DFT results

| formula | space group | case | method | result |
|---|---|---|---|---|
| sulphuryl chloride | No. 43 | at 2 gigapascals | HSE06+D3 | theoretical smallest direct gap 5.919 eV |
| AgNa5As2S8 | No. 6 | uniaxial strain ∥ [010]: +0.75% | r2SCAN | theoretical smallest direct gap 2.095 eV |
| ordered CuCNSe0.5S0.5 | No. 156 | - | HSE06 | theoretical smallest direct gap 3.073 eV; median energy of the optical transitions 6.670 eV |
| Zn3NaKO4 | No. 8 | +1.5% (001) biaxial strain | HSE06 | theoretical smallest direct gap 2.856 eV |
| CSi5 | No. 155 | +0.5% (0001) biaxial strain | HSE06 | theoretical smallest direct gap 1.558 eV; energy relative to the unstrained cell 0.779 meV/atom; mean in-plane stress, positive in tension 1.559 GPa |
| Mg2Al2Se5 | P-3m1 | +3% shear strain between [1-100] and [0001] | HSE06+D3 | theoretical smallest direct gap 2.197 eV; hole mass (harmonic mean over directions) 0.662 m_e; energy relative to the unstrained cell 0.422 meV/atom; shear stress 0.163 GPa |
| COSe | No. 160 | - | r2SCAN+D3(BJ) | theoretical smallest direct gap 4.498 eV |
| RbNa2P | R3m | - | HSE06 | theoretical smallest direct gap 0.571 eV |